DFT results

hafnium pentatelluride (HfTe₅) in Cmcm, orthorhombic by rev-vdW-DF2 -> net spin moment 0.00 μB per atom
MnPd₃Ge₂ in Pmc2₁, orthorhombic by r²SCAN -> compression modulus 134 GPa
delta-Pd₂Al₃ in P3̄m1, trigonal by vdW-DF-cx -> mass density 6.14 g/cc, E_hull (compound itself excluded from the hull) -14 meV per atom, N(EF) 0.24 per eV per atom [lab value: density = 6.132 g/cm³ (X-ray)]
Mo2Si in Fddd by linear response in r2SCAN -> λep 0.41